Computed values

rubidium indium sulfide (RbInS$_{2}$) [C2/c, #15]
functional: HSE06
theoretical bandgap energy: 3.28 eV

Co-Ni-Ga compound Co$_{4}$Ni$_{8}$Ga [C2/m, #12]
functional: r²SCAN
mass per unit volume: 9.20 g/cc
energy above the convex hull of competing phases: 38 meV per atom
cohesive energy (E$_{coh}$): 4.60 eV per atom
density of states at the Fermi level: 0.77 per eV per atom